DFT results

Compound; Symmetry; Case; Functional; Remark; Result
In6N5As; Cm; neutral v_N center (site 3 of 3), 36-atom cell; r2SCAN meta-GGA; -; "calculated largest energy gap near the Fermi level 0.566 eV; calculated energy gap between occupied and unoccupied states 0.000 eV"
Mn3N2; I4/mmm; Ca_Mn center (5-fold site), 1 in 24; DFT (PBEsol); -; ΔE_sub 0.09 eV
Sr4Pt2Cd6Al5Ga3; Fmm2; -; vdW-DF; doubtful: it includes the strain energy of another functional's geometry; heat of formation -0.45 eV per atom
HgGa2Te2Se2; P1; -; r2SCAN meta-GGA; -; heat of formation -0.47 eV per atom
InAu2Sb; Pmmn; (100) surface plane, 6.6 Å film; MACE-MPA-0 (machine-learned potential); -; surface energy γ 0.55 J/m^2
KCO2H; Cmcm; (100) surface plane, 11.7 Å film; HSE06 hybrid DFT; -; VBM depth below vacuum 7.93 eV
Sc4Pt3Ga; R-3m; -; PET-OMat-S (machine-learned potential); without LO-TO splitting; highest-frequency Γ mode without LO–TO splitting 236 1/cm
Zr3Ta2C5; C2/m; W_Ta center, 1 in 6; optB88-vdW; doubtful: it includes the strain energy of another functional's geometry; ΔE_sub 1.67 eV